Calculated properties

Crystal & Case & Functional & Remark & Reaction energy E_rxn, non-interacting separate adsorbates [eV] \\
\hline
hydrogenation of the surface acac ligand to Hacac* by CH₃OH*, leaving CH₃O*, on Ru(101̄5) & Hacac: acetylacetone (enol), acac: acetylacetonate & r²SCAN+rVV10//rev-vdW-DF2 & not checked against measurements & -0.23 \\
the reaction CHCCHCHCO* → CCHCHCO* + CH* on Mo(110) & - & RPBE//rev-vdW-DF2 & not checked against measurements & -0.21 \\